GGA-PBEsol run on RuFe2Pd (space group P4/mmm), at 4 gigapascals (remark: doubtful) finished: relative volume change = -1.989 %
GGA-PBE run on KHF2 (space group I4/mcm), uniaxially strained by -0.75% along [100] finished: CBM effective mass = 0.57 m_0
DFT-LDA run on Sc3LaB (space group Pm-3m) finished: enthalpy of formation = -0.01 eV atom⁻¹
GGA-PBE run on Ag7In3 (space group P3m1), uniaxially strained by +1.6% along [0001] (remark: doubtful: the k-mesh, or the interpolation on it, may be too coarse) finished: avg. transverse strain ε_T = -0.491 %
GGA-PBE run on Ti2CN (space group R-3m), (0001) biaxial strain, ε = -1% finished: relative change in the (0001) interplanar spacing = 0.577 %
HSEsol run on CaF2 (space group Pmc2_1) finished: theoretical minimum direct band gap = 8.932 eV; vs experiment: CaF2 (fluorite, Fm-3m): smallest direct gap = 11.7 eV (single crystal, Γ15-Γ1 interband transition, above exciton peak, reflection spectra)
r²SCAN run on Sn2SbBr (space group P-6m2) finished: stiffness matrix element C44 = 16.13 GPa, Voigt-Reuss-Hill Poisson ratio ν_VRH = 0.321, v_L (polycrystal) = 3.128 km/s, polycrystalline shear wave velocity = 1.605 km/s, Debye characteristic temperature from elastic data = 168.5 K
DFT-LDA run on PtNi2GeSi2 (space group Pmm2) finished: theoretical energy gap = 0.00 eV
GW (G0W0 from PBEsol) run on Sc3AlN4 (space group Pmmm) finished: theoretical energy gap = 1.21 eV
GW (G0W0 from PBEsol) run on W2MoS6 (space group P3m1) finished: theoretical energy gap = 1.46 eV
GGA-PBE run on CaZnTi2O6 (space group P4/mmm) finished: CBM effective mass = 0.39 m_0
MACE-MPA-0 (machine-learned potential) run on TiCrC2 (space group P4/mmm) (remark: not the ground state) finished: volume per atom = 9.2 A^3/atom
GGA-PBEsol run on full-Heusler NbFe2Al, (001) biaxial strain, ε = +0.75% finished: volume per atom = 12.7 A^3/atom
PBEsol+D3 run on LiSbS2 (space group R-3m), uniaxially strained by -1% along [11-20] finished: total energy per atom referenced to zero strain = 0.554 meV per atom, stress along the uniaxial loading direction (positive for tension) = -0.929 GPa
MACE-MPA-0 (machine-learned potential) run on Ti5SiC6 (space group P31m) (remark: without LO-TO splitting) finished: ω_max(Γ) = 614 cm-1
PET-OMat-S (machine-learned potential) run on MnFeCoNi (space group P4mm) finished: bulk modulus B_0 = 80 GPa
PET-OMAD-S (machine-learned potential) run on Cs2AuInI6 (space group P4/mmm) finished: G_VRH = 11.29 GPa, modulus of elasticity (Hill average) = 29.26 GPa, stiffness matrix element C11 = 46.69 GPa, stiffness matrix element C12 = 12.71 GPa, stiffness matrix element C13 = 13.55 GPa, stiffness matrix element C33 = 42.71 GPa
SevenNet-0 (machine-learned potential) run on Mn4GaAlC2 (space group P-6m2) finished: bulk modulus B_0 = 169 GPa
DFT-LDA run on Mn2OSe (space group I-4m2) (remark: not the ground state) finished: volume per atom = 12.2 A^3/atom
HSE06@PBE run on SrYGaO4 (space group I4mm), at 4 GPa (remark: doubtful: the pseudopotential, basis or grid may have caused an error) finished: theoretical energy gap = 5.53 eV
GFN1-xTB (tight binding) run on InGaN2 (space group P3m1), uniaxially strained by -0.75% along [1-100] (remark: without LO-TO splitting) finished: ω_max(Γ) = 467 cm-1
GGA-PBEsol run on Ga4NPAs2 (space group Fmm2) finished: ΔE relative to the I-4 configuration = 27.36 meV per atom
GGA-PBEsol run on RhCo4Ni (space group P3m1), uniaxially strained by +1.5% along [1-100] finished: total magnetic moment per atom = 1.29 μB/atom
GGA-PBE run on Li2Zn2GaSb (space group Pm), (001) biaxial strain, ε = -1.2% finished: D(E) averaged from about 0.4 eV below to about 0.4 eV above E_F = 0.168 states/eV per atom, total energy per atom referenced to zero strain = 2.132 meV per atom, average of the two in-plane principal stresses (tension taken as positive) = -1.579 GPa